| Crystal | Symmetry | Case | Theory | Remark | Result |
|---|---|---|---|---|---|
| silicon-I | - | substitutional Zn dopant complexed with a substitutional Sn dopant, net spin moment: 0 μB for charge 0, 1 μB for charge -1 | HSE | such values missed their lab check | Franck–Condon shift dFC in charge state 0, from the geometry of charge state -1 0.10 eV; S (q = 0, from the q = -1 geometry) 4.9; effective phonon frequency ħΩ for charge state 0 in the 0/-1 configuration coordinate diagram 21 meV; Franck–Condon shift dFC in charge state -1, from the geometry of charge state 0 0.12 eV; S (q = -1, from the q = 0 geometry) 5.0; effective phonon frequency ħΩ for charge state -1 in the 0/-1 configuration coordinate diagram 23 meV |
| alpha-quartz silica | P3_221, #154 | F interstitial defect, total spin moment of 0 μB in the +1 charge state and 1 μB in the 0 charge state, with a metastable structure in the 0 charge state | DD-r2SCAN | the same atoms are lower as another defect; a lower electronic state was found; such values missed their lab check | Franck–Condon shift dFC in charge state +1, from the geometry of charge state 0 3.56 eV; S (q = +1, from the q = 0 geometry) 42; effective phonon frequency ħΩ for charge state +1 in the +1/0 configuration coordinate diagram 82 meV; Franck–Condon shift dFC in charge state 0, from the geometry of charge state +1 5.30 eV; S (q = 0, from the q = +1 geometry) 120; effective phonon frequency ħΩ for charge state 0 in the +1/0 configuration coordinate diagram 41 meV |